Calculated properties

gaseous AlMe(OAc), name: (acetato)(methyl)aluminium by B2GP-PLYP-D3(BJ)//ωB97X-D3(BJ) (remark: not checked against measurements) → vertical IE 7.04 eV, adiabatic ionisation potential (AIP) 5.94 eV, vertical electron affinity EA_v 0.38 eV, adiabatic electron affinity Eea 0.81 eV, vertical electron detachment energy of the anion 1.28 eV